{"formula": "FrTiPo2", "sg": "C2/c", "xc": "r2SCAN+rVV10", "VB1–VB2 splitting in the spin channel of the VBM [eV]": 0.01}
{"formula": "Cu1 Hg1 O4 Pt1", "sg": "Imma", "xc": "r2SCAN+U", "NN Cu–O separation [angstrom]": 1.98, "NN Pt–O separation [angstrom]": 2.02, "NN Hg–O separation [angstrom]": 2.23}